Simulation summary

clean Cu(111) compared with amorphous SiO$_2$ with an OH density of 4.1 nm⁻², initial uptake of MoOCl4 with no inhibitor, precursor pressure of 10 Pa by transition-state theory on optB88-vdW//r2SCAN+rVV10 (no better than guessing on published processes) (remark: r2SCAN+rVV10 missed its lab check on sticking probabilities; first steps on ideal surfaces, not a film's selectivity; one patch of a glass that a learned potential made; the limits are for a further step that takes 1 s or no time; the slab has a lower form; this approach missed its lab check on selectivity; uptake on Cu(111) may be too high) → log10 uptake-rate ratio, Cu(111) over SiO$_2$, at 550 °C (lower bound) -0.7, upper end of the range of log10(rate on Cu(111) / rate on SiO$_2$) for uptake at 550 °C 2.4